Computed values

When the (101̄1) surface of PbSb2O6-type CaSb₂O₆ (No. 162) is calculated with r2SCAN+rVV10, the surface energy is 1.22 J/m².

When As3Te2Se (P-3m1) is calculated with r2SCAN+D4, the magnetic moment is 0.00 μB per atom.

We ran r2SCAN meta-GGA on Ag2MgSnTe4 (I-4) and found that its bulk modulus is 40 GPa.

We ran r2SCAN meta-GGA on La₂SnO (No. 129) and found that its shear modulus is 31 GPa and its Young's modulus is 81 GPa.